Calculated properties

At the WC level, ordered InSb0.5As0.5 (P-4m2) shows a highest Γ-point phonon frequency of the simulation cell of 197.7 1/cm and an enthalpy of mixing ΔH_mix from the F-43m end members InSb and InAs of 21.10 meV atom⁻¹.
At the SevenNet-l3i5+D3(BJ) (machine-learned potential) level, PbCaZrTiO6 (I-4) shows a highest Γ-point phonon frequency of the simulation cell of 791.2 1/cm.